Simulation summary

crystal	space group	case	theory	remark	result	measured
lead germanide (PbGe)	P3m1	-	PBEsol	-	density of states within about 0.4 eV of the Fermi level 0.426 states/eV per atom	-
intermetallic MgYGa (10-10) surface	P-62m	slab thickness = 18.5 Å	r2SCAN	doubtful: it includes the strain energy of another functional's geometry	surface energy 1.4 J/m²	-
intermetallic Li2Mg	Cmcm	neutral V_{Mg}, 36-atom simulation cell	PBE	-	density of states within about 0.4 eV of the Fermi level 0.487 states/eV per atom	-
hafnium zirconium titanium silicide (HfZr2TiSi4)	Pm	Mn_{Zr} (site 1 of 2), substituted fraction x = 1/8	r2SCAN	doubtful: it includes the strain energy of another functional's geometry	substitution energy 2.2 eV	-
Li2TaNbO6	R3	neutral Li-on-Nb antisite, 40-atom cell	LDA	-	net spin moment of the cell 4 μB; largest spin moment on one atom 0.868 μB	-
dhcp aluminum (0001) surface	-	slab thickness = 11.8 Å	EAM (force field)	-	surface energy 0.9 J/m²	Al (fcc, Fm-3m): mean surface energy 1.169 J/m² (polycrystal, ultrasonic measurement)
intermetallic Au5Ag (110) surface	C2/m	slab thickness = 5.4 Å	PBE	-	density of states within about 0.2 eV of the Fermi level 0.256 states/eV per atom	-
titanium vanadium oxide (TiVO4)	Cmmm	-	AM05	-	density of states within about 0.4 eV of the Fermi level 0.440 states/eV per atom; spin polarisation near the Fermi level 88.40 %; largest spin moment on one atom 0.928 μB	-
hexagonal germanium dioxide (0001) surface	-	slab thickness = 7.6 Å	HSE06@PBE	-	calculated band gap 4.4 eV	bulk GeO2 (hexagonal, quartz type, P3121): band gap 6.6 eV
In3AlN4	Pm	-	PET-OMAD-S (machine-learned potential)	-	formation energy -0.3 eV per atom	-
LaYO2I2	Imma	-	r2SCAN+D3(BJ)	-	formation energy -3.2 eV per atom	-
intermetallic TaMo	Cmmm	neutral V_{Mo}, 32-atom simulation cell	PBEsol	-	mean outward shift of the defect site's first shell of neighbours -0.040 Å; largest shift of a host atom 0.062 Å	-
HfZrVSe6	-	sheet	PBEsol	doubtful: it includes the strain energy of another functional's geometry	energy of mixing from Hf2VSe6 and Zr2VSe6 as such sheets -0.047 meV/atom	-
Ge2Al2S5	P-3m1	-	rev-vdW-DF2	doubtful	density of states within about 0.2 eV of the Fermi level 0.034 states/eV per atom	-
bcc indium	-	-	PBE	-	density of states within about 0.2 eV of the Fermi level 0.476 states/eV per atom; mean Fermi velocity 14.46 10⁵ m/s	-
SrAs2O6 (11-20) surface	P-31m	slab thickness = 4.9 Å	MACE-MPA-0 (machine-learned potential)	-	surface energy 0.7 J/m²	-
lithium magnesium mercury germanide (Li4MgHg2Ge)	R3m	-	r2SCAN+D3(BJ)	-	density of states within about 0.4 eV of the Fermi level 0.225 states/eV per atom	-
ZrSe3 (zirconium triselenide)	P21/m	2D slab, 2 monolayers	r2SCAN+rVV10	-	calculated band gap 0.7 eV	bulk ZrSe3 (ZrSe3 type, P21/m): optical gap 1.2 eV (optical absorption)
intermetallic Ta5Nb (100) surface	P2/m	slab thickness = 11.3 Å	WC	-	density of states at the Fermi level 1.116 states/eV per atom	-
intermetallic NbMn2Al	Fm-3m	neutral V_{Nb}, 32-atom cell, chemical potentials of the pure elements	PBEsol	doubtful: it includes the strain energy of another functional's geometry	formation energy 3.4 eV	-
YB6 (yttrium hexaboride)	Pm-3m	neutral C_{i}, 28-atom simulation cell	WC	-	density of states within about 0.4 eV of the Fermi level 0.116 states/eV per atom	-
Ge2Sb2S5	Cm	-	PBEsol	-	formation energy -0.3 eV per atom	-
TaP2 (tantalum diphosphide)	I4/mmm	neutral V_{P}, 27-atom simulation cell	PBE	-	mean outward shift of the defect site's first shell of neighbours -0.001 Å; largest shift of a host atom 0.368 Å	-
intermetallic MgLaAuAl	F-43m	-	PBE	-	lattice constant a 7.194 Å; density 6.907 g/cm³; mean distance to the nearest neighbour 3.115 Å; shortest distance between two atoms 3.115 Å	-
SiGe	Pmna	(100) surface, 7.9 Å film, hydrogen-capped	HSE06@PBE	-	ionization potential 5.0 eV	-
SrCaPt6O8	Pm-3	-	PBE+rVV10L	doubtful: it includes the strain energy of another functional's geometry	formation energy -1.1 eV per atom	-
intermetallic AgCu3Ni2Sn2	Pm	-	PBEsol	-	density of states within about 0.4 eV of the Fermi level 0.452 states/eV per atom	-
titanium niobium aluminum carbide (Ti3NbAl2C2)	P3m1	-	LDA	-	lattice constant a 3.024 Å; lattice constant c 13.64 Å	-
Sn2Ge4SeSTe4	Pm	-	PBE	-	density 5.676 g/cm³; mean distance to the nearest neighbour 2.816 Å; mean distance from Se to its 6 nearest neighbours 2.989 Å; mean distance from S to its 6 nearest neighbours 2.956 Å	-
NbW2ReS8	Pmm2	-	rev-vdW-DF2	-	density of states within about 0.4 eV of the Fermi level 0.365 states/eV per atom	-
Hf5Co4Ni	P4/mmm	Sc substituting for Hf (site 3 of 3), 20% Sc	RPBE	-	spin polarisation near the Fermi level 4.82 %	-
wurtzite magnesium telluride	P63mc	-	LDA	-	calculated widest gap near the Fermi level 2.147 eV; calculated gap between filled and empty levels 2.147 eV	band gap 3.49 eV (β, wurtzite, direct)